First-principles data

* NaLiS2 in I-4m2, #119: MACE-MPA-0 (machine-learned potential) mixing energy relative to LiS and NaS in the I4/mmm structure 45.32 meV per atom